Computed values

formula	space group	case	method	result
ReSSe	-	freestanding sheet	DFT (PBE)	mean distance to the nearest neighbour 2.450 Å; height between the outermost atoms 3.398 Å; lattice constant a 3.145 Å; mean distance from the Re site to its 6 nearest neighbours 2.490 Å
Ga5As3Sb2	R3m	-1% biaxial strain in the (0001) plane	DFT (PBE)	energy relative to the unstrained cell 2.173 meV/atom; mean in-plane stress, positive in tension -1.259 GPa
SrBrI	-	freestanding sheet	PW91	ionization potential 7.09 eV
MnBi2Se4	-	freestanding sheet	r2SCAN meta-GGA	electron affinity 4.54 eV
tetragonal BaAl2SnO6	P4/mmm	-	DFT (PBEsol)	density of states within about 0.2 eV of the Fermi level 0.226 states/eV per atom
Sr3NBi	Pm-3m	-	PBEsol+D3(BJ)	longitudinal speed of sound in a polycrystal 4.270 km/s; transverse speed of sound in a polycrystal 2.679 km/s; elastic Debye temperature 293.9 K
trigonal Al2PAs	P3m1	-4.5% biaxial (11-20) strain at constant perpendicular cell length	DFT (PBEsol)	static dielectric constant 10.8
monoclinic KRuHf2O6	C2/m	-	MACE-MPA-0 (machine-learned potential)	volume 15.0 Å³ per atom